Task: estimate the DFT-PBE result for ordered W0.5Mo0.5N (P6_3/mmc) (+1.5% biaxial strain in (0001), no Poisson relaxation) (remark: without LO-TO splitting).
Answer: highest optical phonon frequency at Γ 525 cm^-1

Q: What does DFT-PBEsol give for CuAlTe2 (I-42d)?
A: The atomic volume is 27.1 Å3/atom.